First-principles data

Within harmonic transition-state theory on optB88-vdW//rev-vdW-DF2, the reaction of adsorbed acac with adsorbed O to give adsorbed CH3C(O)CHC(CH2)O and OH on Mo(321) (acac: acetylacetonate) (remark: the same calculation in rev-vdW-DF2 missed its lab check on barriers) is found to have a log₁₀(k1/s⁻¹), forward step, per site with θ = 1 for each adsorbed reactant, T = 200 °C of 1.6, a log₁₀(k1/s⁻¹), forward step, per site with θ = 1 for each adsorbed reactant, T = 300 °C of 3.6, a log₁₀(k1/s⁻¹), forward step, per site with θ = 1 for each adsorbed reactant, T = 400 °C of 5.0 and a 300 °C reverse rate constant per site at unit coverages, log10(k/s⁻¹) of 5.2.

Within harmonic transition-state theory on RPBE//rev-vdW-DF2, the conversion of adsorbed CHCHCC(C)O and adsorbed oxygen into adsorbed CCHCC(C)O and adsorbed OH on Ir(211) is found to have a log₁₀(k1/s⁻¹), forward step, per site with θ = 1 for each adsorbed reactant, T = 200 °C of -10.8, a log₁₀(k1/s⁻¹), forward step, per site with θ = 1 for each adsorbed reactant, T = 300 °C of -6.7, a log₁₀(k1/s⁻¹), forward step, per site with θ = 1 for each adsorbed reactant, T = 400 °C of -3.8 and a 300 °C reverse rate constant per site at unit coverages, log10(k/s⁻¹) of -2.8.

the H-transfer step from adsorbed CH2C(O)CHNCH2O to the Cu(111) surface, CH2C(O)CHNCH2O* → CH2C(O)CHNCHO* + H* was studied in harmonic transition-state theory on optB88-vdW//rev-vdW-DF2 (remark: the same calculation in rev-vdW-DF2 missed its lab check on barriers), where its log10 of the forward rate constant in s⁻¹ at 200 °C equals 3.2, its log10 of the forward rate constant in s⁻¹ at 300 °C equals 4.8, its log10 of the forward rate constant in s⁻¹ at 400 °C equals 6.0 and its 300 °C reverse rate constant per site at unit coverages, log10(k/s⁻¹) equals 4.3.

Al(C2H5)3I_ads → Al(C2H5)3_ads + I_ads on aluminum-terminated Al3Ta(110) was studied in harmonic transition-state theory on r²SCAN+rVV10//rev-vdW-DF2 (remark: the same calculation in rev-vdW-DF2 missed its lab check on barriers; only an estimate, as no saddle converged), where its log10 of the forward rate constant in s⁻¹ at 200 °C equals 9.1, its log10 of the forward rate constant in s⁻¹ at 300 °C equals 9.8, its log10 of the forward rate constant in s⁻¹ at 400 °C equals 10.3 and its 300 °C reverse rate constant per site at unit coverages, log10(k/s⁻¹) equals 5.6.

Within harmonic transition-state theory on r²SCAN+rVV10//rev-vdW-DF2, the reaction Ti(HN(CH3)2)(N(CH3)2)2(NH2)(Cp)* → Ti(N(CH3)2)2(NH2)(Cp)* + HN(CH3)2* on N/Ti-terminated TiN(100) (remark: the same calculation in rev-vdW-DF2 missed its lab check on barriers) is found to have a log10 of the forward rate constant in s⁻¹ at 200 °C of 12.6, a log10 of the forward rate constant in s⁻¹ at 300 °C of 12.7, a log10 of the forward rate constant in s⁻¹ at 400 °C of 12.7 and a 300 °C reverse rate constant per site at unit coverages, log10(k/s⁻¹) of -2.1.

Within harmonic transition-state theory on rev-vdW-DF2, SiCl2I2_ads → SiClI2_ads + Cl_ads on silicon-terminated TaSi2(10-12) (remark: this method missed its lab check on barriers) is found to have a log10 of the forward rate constant in s⁻¹ at 200 °C of 8.5, a log10 of the forward rate constant in s⁻¹ at 300 °C of 9.2, a log10 of the forward rate constant in s⁻¹ at 400 °C of 9.6, a 300 °C reverse rate constant per site at unit coverages, log10(k/s⁻¹) of -3.0 and a log10 of the reactive sticking coefficient at 300 °C of -3.1.

Within harmonic transition-state theory on r²SCAN+rVV10//rev-vdW-DF2, the reaction Ta((CH3)3CN)(NH)* → Ta((CH3)3CN)N* + H* on N-terminated ε-TaN(10-11) (remark: the same calculation in rev-vdW-DF2 missed its lab check on barriers) is found to have a log10 of the forward rate constant in s⁻¹ at 200 °C of 3.8, a log10 of the forward rate constant in s⁻¹ at 300 °C of 5.3, a log10 of the forward rate constant in s⁻¹ at 400 °C of 6.4 and a 300 °C reverse rate constant per site at unit coverages, log10(k/s⁻¹) of -1.2.

Within harmonic transition-state theory on RPBE//rev-vdW-DF2, the cleavage of the acetylacetonate ligand from adsorbed AlH2(acac) on Al/Ni-terminated NiAl(110) (both fragments remaining adsorbed) (acac: acetylacetonate) is found to have a log10 of the forward rate constant in s⁻¹ at 200 °C of -6.2, a log10 of the forward rate constant in s⁻¹ at 300 °C of -2.9, a log10 of the forward rate constant in s⁻¹ at 400 °C of -0.5, a 300 °C reverse rate constant per site at unit coverages, log10(k/s⁻¹) of 7.7 and a log10 of the reactive sticking coefficient at 300 °C of -12.1.

Within harmonic transition-state theory on r²SCAN+rVV10//rev-vdW-DF2, the reaction CH2CC* → CHCC* + H* on Ru(0001) (remark: the same calculation in rev-vdW-DF2 missed its lab check on barriers) is found to have a log10 of the forward rate constant in s⁻¹ at 200 °C of 7.0, a log10 of the forward rate constant in s⁻¹ at 300 °C of 8.0, a log10 of the forward rate constant in s⁻¹ at 400 °C of 8.8 and a 300 °C reverse rate constant per site at unit coverages, log10(k/s⁻¹) of 6.3.

*SiI3N(C(CH3)(NCH3))(CH3) dissociation to *Me-amd + *SiI3 on the Si termination of RhSi(011) (MnP-type cell with b < a < c) (Me-amd: N,N'-dimethylacetamidinate) was studied in harmonic transition-state theory on optB88-vdW//rev-vdW-DF2 (remark: the same calculation in rev-vdW-DF2 missed its lab check on barriers; a lower, chelated state may have been missed; only an estimate, as no saddle converged; a reactant or product has no intact minimum; further bonds break past the saddle), where its log10 of the forward rate constant in s⁻¹ at 200 °C equals 8.8, its log10 of the forward rate constant in s⁻¹ at 300 °C equals 9.7 and its log10 of the forward rate constant in s⁻¹ at 400 °C equals 10.3.

Within harmonic transition-state theory on optB88-vdW//rev-vdW-DF2, the reaction cyclo[CH2CH2CH2CHCHCH]* → chd* + H* on Ru/Si-terminated CsCl-type RuSi(110) (chd: 1,3-cyclohexadiene) (remark: the same calculation in rev-vdW-DF2 missed its lab check on barriers) is found to have a log10 of the forward rate constant in s⁻¹ at 200 °C of 5.1, a log10 of the forward rate constant in s⁻¹ at 300 °C of 6.5, a log10 of the forward rate constant in s⁻¹ at 400 °C of 7.5 and a 300 °C reverse rate constant per site at unit coverages, log10(k/s⁻¹) of 5.7.

Within harmonic transition-state theory on r²SCAN+rVV10//rev-vdW-DF2, SiClI_ads → SiCl_ads + I_ads on silicon-terminated NbSi2(10-12) (remark: the same calculation in rev-vdW-DF2 missed its lab check on barriers; the saddle has no imaginary mode on a rigid slab; the surface itself rearranges) is found to have a log10 of the forward rate constant in s⁻¹ at 200 °C of 13.0, a log10 of the forward rate constant in s⁻¹ at 300 °C of 13.1, a log10 of the forward rate constant in s⁻¹ at 400 °C of 13.1 and a 300 °C reverse rate constant per site at unit coverages, log10(k/s⁻¹) of 3.8.